SCAN0 predicts that Ba2AgSbO6 (I4/m, tetragonal) (ε_[001] = +2.4%, uniaxial) has a computed lowest direct band-gap energy E_dir of 3.212 eV.

r2SCAN predicts that Mg5BeNiO8 (Immm) (remark: doubtful) has a hole conductivity effective mass (directional harmonic mean) of 2.631 m_e.

DD-r²SCANH predicts that CsB3S5 (P1) (+3% uniaxial strain along [100], other dimensions held) has a computed lowest direct band-gap energy E_dir of 4.635 eV.

TASK gives InSbSeTe2 (R3m, rhombohedral) a photon energy at which the absorption coefficient reaches 10 μm⁻¹ of 1.628 eV, a reflectivity at 589 nm of 48.93 %, a n(589 nm) of 3.885, an Im(ñ) at 589 nm of 2.562, a n(193 nm) of 1.133 and an Im(ñ) at 193 nm of 1.500.

PET-OMat-S+D3(BJ) (machine-learned potential) gives PbCd3S4 (Pm, monoclinic) a mean atomic volume of 27 Å^3/atom.

GFN1-xTB (tight binding) gives GeC (P3m1, trigonal) ((0001) plane strained biaxially by -3%) (remark: doubtful: it relaxed to a cell whose proportions differ from the given one's by over 8%) a DOS within ~0.2 eV of E_F of 0.202 states/eV per atom, an E(ε) − E(0) of 29.49 meV/atom and an average in-plane stress (σ_xx + σ_yy)/2 (tensile > 0) of -12.62 GPa.

PBEsol predicts that Ba2LaNbO6 (C2/m) (+4.5% shear strain between [010] and [100]) has an E(ε) − E(0) of 3.070 meV/atom and a shearing stress (τ) of 1.532 GPa.

HSE06 predicts that In5AlP4Sb2 (P3m1, trigonal) (using the In5AlAs4Sb2 cell parameters) has a computed VBM–CBM gap of 0.0 eV.